DFT results

Compound, Space group, Case, Method, Remark, Result
Ni₈Al, "I4/mmm, No. 139", "(001) face, 5.2 Å thin film", LDA, -, average DOS within approximately ±0.2 eV of the Fermi level 1.763 states/eV per atom; spin polarization near the Fermi level -60.55 %; maximum site-projected spin moment 0.522 Bohr magnetons
Hf2NiCu3Ga2, P3m1, "(11-20) surface, 10.3 Å film", GGA-PBEsol, -, average DOS within approximately ±0.2 eV of the Fermi level 0.622 states/eV per atom
InGa₄AsSb₄, "R3m, No. 160", -, PET-OMat-S (machine-learned potential), -, cell volume per atom 30.1 Å3/atom
ScFe₆Ge₄, "R3̄m, No. 166", -, PBEsol+DMFT, not the ground state, largest screened d-shell local moment in the paramagnetic phase 1.558 Bohr magnetons; maximum short-time (τ = 0) d-shell moment 2.223 Bohr magnetons
BaSO4, Pnma, "(100) surface, 4.4 Å film", optB88-vdW, doubtful: it includes the strain energy of another functional's geometry, surface energy γ 0.69 J/m^2
YMnC₂, "P6₃/mmc, No. 194", "(112̄0) face, 6.7 Å thin film", r²SCAN, doubtful: it includes the strain energy of another functional's geometry, surface energy γ 1.84 J/m^2
NbFeNiGa, "I4̄m2, No. 119", "(100) face, 3.8 Å thin film", r²SCAN, -, calculated energy band gap 0.00 eV
LaZr₂Ga₂, "I4/mmm, No. 139", "neutral La self-interstitial, 25-atom simulation cell", r²SCAN, -, largest atomic shift in the host crystal 0.794 Å
rhombohedral perovskite LaCuO₃, -, "Zr replacing Cu, substituted fraction x = 1/8", r²SCAN, "doubtful: a missing or small moment may come from starting with too little spin, or none", ΔE_sub -7.96 eV
Sr₃Bi₂ (tristrontium dibismuthide), "P3̄m1, No. 164", "(112̄0) face, 11.2 Å thin film", GGA-PBEsol, -, ionization energy 3.24 eV
Cd₂Zn₃HgS₃Se₃, "Cm, No. 8", -, GGA-PBEsol, -, strong-absorption onset (α = 10 μm⁻¹) 2.330 eV; reflectivity at 589 nm 25.44 %; n at 589 nm 2.993; imaginary refractive index (589 nm) 0.336; n at 193 nm 1.937; imaginary refractive index (193 nm) 1.842
BaZrIr, "P4/nmm, No. 129", "neutral Zr self-interstitial, 24-atom supercell, elemental reference states", HSE, doubtful: it includes the strain energy of another functional's geometry, defect formation enthalpy ΔHf 2.80 eV
Y₂SiSe, "I4₁/amd, No. 141", -, GGA-PBEsol, without LO-TO splitting, highest phonon wavenumber at q = 0 (without LO–TO splitting) 289 cm-1
YAlGeO₅, "Pbam, No. 55", "Bi replacing Ge, substituted fraction x = 1/4", MACE-MPA-0 (machine-learned potential), -, ΔE_sub 3.79 eV
Nb₅CrRuPd, "Pmm2, No. 25", -, PET-OMat-S (machine-learned potential), -, transverse sound velocity vt of the polycrystalline aggregate 3.075 km s⁻¹; θD from the mean sound velocity 401.1 K
Mn₃As, "P2₁/m, No. 11", "Ge replacing As, substituted fraction x = 1/8", r2SCAN+rVV10, -, maximum site-projected spin moment 4.063 Bohr magnetons
Ba₃IrO₆, "C2/m, No. 12", "(010) face, 6.0 Å thin film", GGA-PBEsol, not the ground state, electron affinity 3.07 eV
SrGeN₂, "P2₁/c, No. 14", -, GGA-PBEsol, -, lowest ω_opt(Γ) (< 0 if imaginary) 75.25 cm-1
Ti2CN, P-1, "P substituting for C (site 1 of 2), 1 in 6", HSE, -, average DOS within approximately ±0.4 eV of the Fermi level 0.269 states/eV per atom
Cd5Se4Te, I-4, "(100) surface, 19.5 Å film", GAM, -, electron affinity 4.77 eV
GaAl₃N₂P₂, "P3m1, No. 156", "(112̄0) face, 7.0 Å thin film", HISS, -, calculated minimum direct band gap 2.789 eV
Zr₂PdAu, "P4/mmm, No. 123", -, r2SCAN+SOC, -, average DOS within approximately ±0.4 eV of the Fermi level 0.965 states/eV per atom
RhNiAl2, -, "(110) film, about 12 Å thick, with Co for the outermost Al", GGA-PBEsol, -, mean nearest-neighbour distance 2.467 Å; z_max − z_min of the atomic positions 10.18 Å; distance from a substituent to the closest unsubstituted atom of the slab 2.480 Å
Rh2Pt, I4/mmm, "neutral Pt-on-Rh antisite, 27-atom cell, Pt-rich", HSE, doubtful: it includes the strain energy of another functional's geometry, defect formation enthalpy ΔHf -0.03 eV
TiNbMo₂, "Fm3̄m, No. 225", -, GGA-PBEsol, -, incompressibility 210 GPa
KBPO₄F, "Cc, No. 9", "neutral F vacancy, 48-atom supercell, elemental reference states", r2SCAN+D4, doubtful: it includes the strain energy of another functional's geometry, defect formation enthalpy ΔHf 6.63 eV
SrLa₂InN, "P4/mmm, No. 123", "neutral Sr vacancy, 30-atom simulation cell", optB88-vdW, -, average DOS within approximately ±0.4 eV of the Fermi level 0.636 states/eV per atom
CaGeN, "P4/nmm, No. 129", "neutral Ge-on-Ca antisite, 24-atom supercell, elemental reference states", r²SCAN, -, defect formation enthalpy ΔHf 4.27 eV
Zr₅NbBC₄, "C2/m, No. 12", -, HSE03, -, cell volume per atom 13.9 Å3/atom
AcOH, "R3̄m, No. 166", "(101̄0) face, 3.6 Å thin film", HISS, -, electron affinity 1.51 eV
TlPtAsO₆, "P312, No. 149", -, GGA-PBEsol, without LO-TO splitting, highest phonon wavenumber at q = 0 (without LO–TO splitting) 662 cm-1
Na₄SnSe₄, "P4̄2₁c, No. 114", "(001) face, 3.6 Å thin film", r²SCAN, -, surface energy γ 0.32 J/m^2